DFT results

Calculations on an O atom (bonded to 3 In and 1 Zn at 2.06 to 2.30 Å) (the lower in coupling of 2 such) in InGaZnO$_4$ quenched into the amorphous state at 270 K ps⁻¹ (quenched structure 4, no defects) with HSE06 on r2SCAN geometries (remark: such values missed their lab check; a learned potential made the glass; the sign means little, as η is near 1) yield an oxygen-17 quadrupolar coupling C_Q of 2.00 MHz.